Simulation summary

According to harmonic transition-state theory on RPBE//rev-vdW-DF2, the bond scission of adsorbed CHCHCHCHC that gives CCHCHCHC* and H* on ruthenium (10-11) has a log10 kf(200 °C) in s⁻¹ of 10.6, a log10 kf(300 °C) in s⁻¹ of 11.2, a log10 kf(400 °C) in s⁻¹ of 11.5 and a lg(k_rev/s⁻¹) at 300 °C, site-normalised, unit coverages of 7.4.

According to harmonic transition-state theory on r2SCAN+rVV10//rev-vdW-DF2, the reaction Mo(CH2CHCH2)Cp(CO)2* + H* → Mo(CH2CHCH2)(CO)2* + CpH* on Mo(110) precovered with 4.6 H per nm² (supercell area of 1.75 nm²) (remark: the same calculation in rev-vdW-DF2 missed its lab check on clean surfaces' barriers; a bond is so stretched that an adsorbate may be little more than its pieces; an adsorbed state may be short-lived; the barrier may be far too high, as the path may not begin at the reactant's lowest pose; the barrier may be too low, as DFT didn't follow the whole path; DFT didn't follow the whole path; may be too fast, as any rise to the separated fragments isn't counted) has a log10(kf/s⁻¹) at 200 °C, per site at unit coverages of -20.9, a log10(kf/s⁻¹) at 300 °C, per site at unit coverages of -14.9 and a log10(kf/s⁻¹) at 400 °C, per site at unit coverages of -10.7.

At the harmonic transition-state theory on optB88-vdW//rev-vdW-DF2 level, the decomposition step of surface-bound cyclic CH2CH2CH2CH2CH2 to cyclic CH2CH2CH2CH2CH plus adsorbed H on Rh(111) (remark: the same calculation in rev-vdW-DF2 missed its lab check on barriers) shows a log10 kf(200 °C) in s⁻¹ of 6.2, a log10 kf(300 °C) in s⁻¹ of 7.3, a log10 kf(400 °C) in s⁻¹ of 8.1, a lg(k_rev/s⁻¹) at 300 °C, site-normalised, unit coverages of 7.5 and a log10 of the fraction of gas-phase collisions with the surface that lead to reaction at 300 °C of -2.5.